First-principles data

## monoclinic Cu<sub>3</sub>Co<sub>2</sub>RhO<sub>6</sub> in C2/m, gap: HSE06, wavelength: 235, period: 100, width: 30, height: 150
Meep, on r2SCAN+U with the gap of HSE06 results
235 nm extinction ratio as a wire-grid polarizer: 44.4 dB
pass-axis transmittance of the wire grid at 235 nm: 30 %